DFT results

Calculations on cubic Ga$_{4}$Ni$_{3}$ (#230) with DFT-r2SCAN yield an electrons per atom (filled shells, Ni 3d) of 8.9, a band centre from the Fermi level (filled shells, Ni 3d) of -2.36 eV, an electrons per atom (filled shells, Ga 4s) of 1.1, a band centre from the Fermi level (filled shells, Ga 4s) of -7.57 eV, an electrons per atom (filled shells, Ga 4p) of 2.3 and a band centre from the Fermi level (filled shells, Ga 4p) of -4.53 eV.
Calculations on monoclinic CFeMn$_{2}$ (#14) with DFT-r2SCAN yield an electrons per atom (filled shells, Mn 3d) of 5.6, a band centre from the Fermi level (filled shells, Mn 3d) of -2.98 eV, an electrons per atom (filled shells, Fe 3d) of 6.7, a band centre from the Fermi level (filled shells, Fe 3d) of -2.54 eV, an electrons per atom (filled shells, C 2p) of 3.6 and a band centre from the Fermi level (filled shells, C 2p) of -5.15 eV.
With DFT-r2SCAN, we obtain for Ti6NiS2 (P-62m) an electrons per atom (filled shells, Ti 3d) of 3.1, a band centre from the Fermi level (filled shells, Ti 3d) of -1.70 eV, an electrons per atom (filled shells, Ni 3d) of 8.7, a band centre from the Fermi level (filled shells, Ni 3d) of -3.05 eV, an electrons per atom (filled shells, S 3p) of 4.6 and a band centre from the Fermi level (filled shells, S 3p) of -6.17 eV.
Calculations on Sr3Cu2Ag4 (C2/m) with DFT-r2SCAN yield an electrons per atom (filled shells, Cu 3d) of 9.9, a band centre from the Fermi level (filled shells, Cu 3d) of -2.61 eV, an electrons per atom (filled shells, Ag 4d) of 9.9 and a band centre from the Fermi level (filled shells, Ag 4d) of -5.11 eV.
With r2SCAN+U+rVV10, we obtain for monoclinic Cl$_{6}$Co$_{2}$Cu (#15) an electrons per atom (filled shells, Cu 3d) of 9.3, a band centre from the valence band top (filled shells, Cu 3d) of -1.92 eV, an electrons per atom (filled shells, Co 3d) of 7.2, a band centre from the valence band top (filled shells, Co 3d) of -3.05 eV, an electrons per atom (filled shells, Cl 3p) of 5.6 and a band centre from the valence band top (filled shells, Cl 3p) of -2.19 eV.
With DFT-r2SCAN, we obtain for cubic SiV (#198) an electrons per atom (filled shells, V 3d) of 4.1, a band centre from the Fermi level (filled shells, V 3d) of -1.82 eV, an electrons per atom (filled shells, Si 3p) of 2.9 and a band centre from the Fermi level (filled shells, Si 3p) of -3.64 eV.
Calculations on triclinic C$_{16}$H$_{20}$O$_{3}$ (#2) with r2SCAN+rVV10 yield an electrons per atom (filled shells, C 2p) of 2.8, a band centre from the valence band top (filled shells, C 2p) of -5.05 eV, an electrons per atom (filled shells, H 1s) of 0.6, a band centre from the valence band top (filled shells, H 1s) of -5.20 eV, an electrons per atom (filled shells, O 2p) of 4.5 and a band centre from the valence band top (filled shells, O 2p) of -4.22 eV.
Calculations on orthorhombic Mn$_{3}$O$_{10}$Sr$_{4}$ (#64) with r2SCAN+U yield an electrons per atom (filled shells, Mn 3d) of 4.8, a band centre from the valence band top (filled shells, Mn 3d) of -3.70 eV, an electrons per atom (filled shells, O 2p) of 5.1 and a band centre from the valence band top (filled shells, O 2p) of -2.21 eV.
Calculations on orthorhombic Rh$_{5}$SiZr$_{2}$ (#55) with DFT-r2SCAN yield an electrons per atom (filled shells, Zr 4d) of 2.9, a band centre from the Fermi level (filled shells, Zr 4d) of -3.30 eV, an electrons per atom (filled shells, Rh 4d) of 8.3, a band centre from the Fermi level (filled shells, Rh 4d) of -2.81 eV, an electrons per atom (filled shells, Si 3p) of 2.8 and a band centre from the Fermi level (filled shells, Si 3p) of -4.23 eV.
Calculations on rhombohedral In$_{12}$MgSn$_{6}$ (#148) with DFT-r2SCAN yield an electrons per atom (filled shells, Sn 5p) of 2.5 and a band centre from the Fermi level (filled shells, Sn 5p) of -2.92 eV.
Calculations on triclinic AuO$_{8}$RbS$_{2}$ (#2) with DFT-r2SCAN yield an electrons per atom (filled shells, Rb 4p) of 6.0, a band centre from the valence band top (filled shells, Rb 4p) of -8.04 eV, an electrons per atom (filled shells, Au 5d) of 8.9, a band centre from the valence band top (filled shells, Au 5d) of -3.48 eV, an electrons per atom (filled shells, S 3p) of 1.3 and a band centre from the valence band top (filled shells, S 3p) of -6.17 eV.
Calculations on cubic Br$_{3}$ClFr$_{4}$ (#221) with r2SCAN+rVV10 yield an electrons per atom (filled shells, Br 4p) of 5.8, a band centre from the valence band top (filled shells, Br 4p) of -0.33 eV, an electrons per atom (filled shells, Cl 3p) of 5.8 and a band centre from the valence band top (filled shells, Cl 3p) of -0.43 eV.
With DFT-r2SCAN, we obtain for rhombohedral LaMoN$_{3}$ (#161) an electrons per atom (filled shells, La 5d) of 1.2, a band centre from the valence band top (filled shells, La 5d) of -3.02 eV, an electrons per atom (filled shells, La 4f) of 0.2, a band centre from the valence band top (filled shells, La 4f) of -1.78 eV, an electrons per atom (filled shells, Mo 4d) of 3.7 and a band centre from the valence band top (filled shells, Mo 4d) of -4.11 eV.
Calculations on monoclinic AcCe$_{2}$Rb$_{3}$S$_{6}$ (#12) with r2SCAN+rVV10 yield an electrons per atom (filled shells, Rb 4p) of 6.0, a band centre from the valence band top (filled shells, Rb 4p) of -11.72 eV, an electrons per atom (filled shells, Ce 5d) of 1.7, an electrons per atom (filled shells, Ce 4f) of 1.2, a band centre from the valence band top (filled shells, Ce 4f) of -0.25 eV and an electrons per atom (filled shells, Ac 6d) of 1.7.
With DFT-r2SCAN, we obtain for monoclinic AgF$_{5}$LiRh (#15) an electrons per atom (filled shells, Ag 4d) of 9.9, a band centre from the valence band top (filled shells, Ag 4d) of -0.96 eV, an electrons per atom (filled shells, Rh 4d) of 7.1, a band centre from the valence band top (filled shells, Rh 4d) of -2.03 eV, an electrons per atom (filled shells, F 2p) of 5.6 and a band centre from the valence band top (filled shells, F 2p) of -4.55 eV.
Calculations on tetragonal Ba$_{2}$Pd$_{3}$Sb$_{4}$Sn (#115) with r2SCAN+rVV10 yield an electrons per atom (filled shells, Sn 5p) of 2.6, an electrons per atom (filled shells, Sb 5s) of 1.7, a band centre from the Fermi level (filled shells, Sb 5s) of -9.61 eV, an electrons per atom (filled shells, Sb 5p) of 3.7 and a band centre from the Fermi level (filled shells, Sb 5p) of -3.22 eV.
Calculations on rhombohedral B$_{6}$Co$_{12}$Er (#166) with DFT-r2SCAN yield an electrons per atom (filled shells, Er 5d) of 2.0, a band centre from the Fermi level (filled shells, Er 5d) of -3.06 eV, an electrons per atom (filled shells, Co 3d) of 7.8, a band centre from the Fermi level (filled shells, Co 3d) of -2.34 eV, an electrons per atom (filled shells, B 2p) of 2.7 and a band centre from the Fermi level (filled shells, B 2p) of -4.46 eV.
Calculations on La4Pb3 (I-43d) with DFT-r2SCAN yield an electrons per atom (filled shells, Pb 6p) of 3.0 and a band centre from the Fermi level (filled shells, Pb 6p) of -1.52 eV.
Calculations on NbCuIn (I4mm) with DFT-r2SCAN yield an electrons per atom (filled shells, In 5p) of 2.4 and a band centre from the Fermi level (filled shells, In 5p) of -3.87 eV.
With DFT-r2SCAN, we obtain for monoclinic Ca$_{2}$MgO$_{6}$Rh (#14) an electrons per atom (filled shells, Rh 4d) of 6.4, a band centre from the valence band top (filled shells, Rh 4d) of -4.85 eV, an electrons per atom (filled shells, O 2p) of 5.1 and a band centre from the valence band top (filled shells, O 2p) of -2.15 eV.
Calculations on K4BaSi3O9 (Ama2) with DFT-r2SCAN yield an electrons per atom (filled shells, O 2p) of 5.3 and a band centre from the valence band top (filled shells, O 2p) of -1.93 eV.
Calculations on rhombohedral Mn$_{4}$NbSc (#160) with DFT-r2SCAN yield an electrons per atom (filled shells, Sc 3d) of 1.9, a band centre from the Fermi level (filled shells, Sc 3d) of -1.70 eV, an electrons per atom (filled shells, Nb 4d) of 4.4, a band centre from the Fermi level (filled shells, Nb 4d) of -1.89 eV, an electrons per atom (filled shells, Mn 3d) of 5.7 and a band centre from the Fermi level (filled shells, Mn 3d) of -2.76 eV.
Calculations on triclinic MgSi (#2) with DFT-r2SCAN yield an electrons per atom (filled shells, Si 3p) of 3.6 and a band centre from the Fermi level (filled shells, Si 3p) of -3.65 eV.
Calculations on trigonal Ta$_{4}$Ti$_{2}$W$_{3}$ (#164) with DFT-r2SCAN yield an electrons per atom (filled shells, Ti 3d) of 2.9, a band centre from the Fermi level (filled shells, Ti 3d) of -1.40 eV, an electrons per atom (filled shells, Ta 5d) of 4.1, a band centre from the Fermi level (filled shells, Ta 5d) of -1.92 eV, an electrons per atom (filled shells, W 5d) of 5.0 and a band centre from the Fermi level (filled shells, W 5d) of -2.07 eV.